DD-r²SCAN gives a tantalum-on-silicon substitution in 4H-silicon carbide in P6₃mc (most stable geometry for each charge state) (remark: not checked against measurements) a relaxation volume of the defect with charge -1, electron chemical potential at the VBM of 9.5 Å^3, a relaxation volume of the defect with charge -1, electron chemical potential at the CBM of 9.0 Å^3, a strain derivative of the defect formation energy, dE_f/dε, for biaxial tension in the (001) plane, q = -1, EF at the VBM of -316 meV/% and a ∂E_form/∂ε for [100] uniaxial loading with free lateral relaxation, tensile strain positive, charge -1, Fermi energy at the VBM of -126 meV/%.